compound & symmetry & system & theory & result & measured \\
\hline
tungsten sulfide (WS$_3$) & Pm$\bar{3}$m, no. 221 & vanadium on the W site, 1/8 substitution & r²SCAN & lattice constant a 4.648 Å; mean distance from the doped site to its 6 nearest neighbours 2.308 Å; change in volume per atom -0.675 % & - \\
cubic InP & F$\bar{4}$3m, no. 216 & - & DFT-LDA & lattice constant a 5.834 Å & a = 5.869 Å (cubic) \\